the gas-phase ligand exchange Rh(hfac)(CO)2 + AlCl3 → RhCl(CO)2 + Al(hfac)Cl2, hfac: hexafluoroacetylacetonate by PW6B95-D3(BJ)//ωB97X-D3(BJ) (remark: not checked against measurements) => TS enthalpy at 298 K relative to separated reactants (singlet pathway, step 2 of 2) -96.4 kJ/mol
gas-phase proton-transfer reaction Ir(CH$_{3}$O)F$_{5}$ + CH$_{3}$OH → Ir(CH$_{3}$O)$_{2}$F$_{4}$ + HF by PW6B95-D3(BJ)//ωB97X-D3(BJ) (remark: the same calculation in ωB97M-V missed its lab check on activation energies; one step's saddle wasn't found in DFT; strong spin-orbit coupling is left out) => enthalpy of TS 2 of 2 at 298 K relative to the separated reactants, quartet surface 66.7 kJ/mol
the gas-phase oxidative addition Pt(acac)2 + CH4 → PtH(acac)2(CH3), acac: acetylacetonate by ωB97M-V//ωB97X-D3(BJ) (remark: this method missed its lab check on activation energies) => TS enthalpy at 298 K relative to separated reactants (singlet pathway, step 1 of 2) 156.3 kJ/mol
gas-phase proton-transfer reaction Ta(OH)$_{2}$Br$_{3}$ + H$_{2}$O → Ta(OH)$_{3}$Br$_{2}$ + HBr by r2SCAN-D4//ωB97X-D3(BJ) (remark: the same calculation in ωB97M-V missed its lab check on activation energies; a lower saddle may exist) => TS enthalpy at 298 K relative to separated reactants (singlet pathway, step 2 of 2) -25.7 kJ/mol